Calculations on substitutional Ga on the Si site in β-Si3N4 (P63/m) (charge-neutral, 1 unpaired spin) with r2SCAN (remark: sensitive to a small gap between the defect's levels) yield a Ga–N bond-stretching force constant (3 nearest N neighbours) of 13.7 eV/Å² and a k_stretch(Ga–N) for the 4th nearest N of 9.9 eV/Å².